According to PBEsol at r2SCAN's lattice, an arsenic-on-boron antisite defect adjacent to a carbon-on-arsenic substitution in cubic boron arsenide (trigonal C_3v center, charge q = -1) (remark: the cell may be too small; may depend on the cell's size and k-points) has an average C–B bond length over 3 bonds to the defect C of 1.644 Å.